{"formula": "C3 Ge4 Si6 Zr1", "sg": "Imm2", "xc": "GGA-PBEsol", "near-Fermi-level density of states (DOS, window half-width ≈ 0.4 eV) [states/eV per atom]": 0.304}
{"formula": "ordered RbCd0.5Zn0.5F3", "sg": "Fm-3m", "xc": "HSE", "E_f [eV/atom]": -2.63}
{"formula": "V3WTi2C6", "sg": "P-3m1", "xc": "PET-OMAD-S (machine-learned potential)", "elastic constant C44 [GPa]": 189.2, "Voigt-Reuss-Hill Poisson ratio ν_VRH": 0.251, "isotropic aggregate VP [km/s]": 8.052, "speed of sound (shear waves, polycrystal) [km/s]": 4.640, "ΘD (elastic) [K]": 728.0}
{"formula": "V-Re compound VRe", "sg": "R-3m", "xc": "DFT-LDA", "remark": "doubtful: it includes the strain energy of another functional's geometry", "energy per atom referenced to the Imma structure [meV atom⁻¹]": 370.2}
{"formula": "potassium uranium selenide KU2Se6", "sg": "Immm", "xc": "r²SCAN", "E_f [eV/atom]": -1.38}
{"formula": "Ni-Zn-Ga compound NiZn2Ga", "sg": "P6_3/mmc", "xc": "r²SCAN", "E_f [eV/atom]": -0.23}
{"formula": "TiWO5", "sg": "Cm", "xc": "GGA-PBEsol", "conduction-band effective mass [m₀]": 0.64}
{"formula": "Pt-Ag compound PtAg3", "sg": "P6_3/mmc", "case": "initial space group Cmcm", "xc": "WC", "near-Fermi-level density of states (DOS, window half-width ≈ 0.2 eV) [states/eV per atom]": 0.301}